{"formula": "ordered InTe0.5Se0.5", "sg": "Cm, #8", "xc": "DSH", "calculated energy band gap [eV]": 1.39}